Crystal & Space group & Method & Result \\
\hline
Au2ZnBi & P21/m & r2SCAN & electrons per atom (filled shells, Bi 6p) 3.4; band centre from the Fermi level (filled shells, Bi 6p) -3.40 eV \\
Sc6RhGa5 & Cmmm & r2SCAN & electrons per atom (filled shells, Ga 4p) 2.4; band centre from the Fermi level (filled shells, Ga 4p) -2.76 eV \\
Hf3GeN2 & P63/mmc & r2SCAN & electrons per atom (filled shells, Hf 5d) 2.7; band centre from the Fermi level (filled shells, Hf 5d) -3.82 eV; electrons per atom (filled shells, Ge 4s) 1.4; band centre from the Fermi level (filled shells, Ge 4s) -9.21 eV; electrons per atom (filled shells, Ge 4p) 2.7; band centre from the Fermi level (filled shells, Ge 4p) -3.64 eV \\
NaSr4Sb3O12 & P2_1/c & r2SCAN & electrons per atom (filled shells, Sb 5s) 0.7; band centre from the valence band top (filled shells, Sb 5s) -7.58 eV; electrons per atom (filled shells, Sb 5p) 1.1; band centre from the valence band top (filled shells, Sb 5p) -4.21 eV; electrons per atom (filled shells, O 2p) 5.2; band centre from the valence band top (filled shells, O 2p) -1.72 eV \\
Ba6Sr2Ca & P2_1/m & r2SCAN & electrons per atom (filled shells, Ba 5p) 6.0; band centre from the Fermi level (filled shells, Ba 5p) -14.65 eV \\
Ac3TaO7 & Cmcm & r2SCAN & electrons per atom (filled shells, Ac 6d) 1.0; band centre from the valence band top (filled shells, Ac 6d) -2.07 eV; electrons per atom (filled shells, Ac 5f) 0.4; band centre from the valence band top (filled shells, Ac 5f) -1.43 eV; electrons per atom (filled shells, Ta 5d) 2.3; band centre from the valence band top (filled shells, Ta 5d) -3.30 eV \\
YbRhIn4 & Pmma & r2SCAN & electrons per atom (filled shells, Yb 5d) 1.7; band centre from the Fermi level (filled shells, Yb 5d) -3.26 eV; electrons per atom (filled shells, Yb 4f) 13.8; band centre from the Fermi level (filled shells, Yb 4f) -0.28 eV; electrons per atom (filled shells, Rh 4d) 8.4; band centre from the Fermi level (filled shells, Rh 4d) -2.58 eV \\
Ta4GeC2Sb & P-6m2 & r2SCAN & electrons per atom (filled shells, C 2p) 3.3; band centre from the Fermi level (filled shells, C 2p) -5.23 eV; electrons per atom (filled shells, Sb 5s) 1.5; band centre from the Fermi level (filled shells, Sb 5s) -10.66 eV; electrons per atom (filled shells, Sb 5p) 3.5; band centre from the Fermi level (filled shells, Sb 5p) -4.39 eV \\